Formula; Space group; Functional; Result
In2AlGaO6; Cm; PBEsol; "mean Ga–neighbor distance (4 nearest neighbors) 1.883 Å; mean Al–neighbor distance (4 nearest neighbors) 1.923 Å"
orthorhombic BaCaAl4Ga4; Cmmm; PBE; mean Ga–neighbor distance (4 nearest neighbors) 2.652 Å
monoclinic In3AlGaP3As2; Cm; PBE; "mean Ga–neighbor distance (4 nearest neighbors) 2.471 Å; mean Al–neighbor distance (4 nearest neighbors) 2.436 Å"
monoclinic ordered GaP0.125As0.875; Cm; PBE; mean Ga–neighbor distance (4 nearest neighbors) 2.476 Å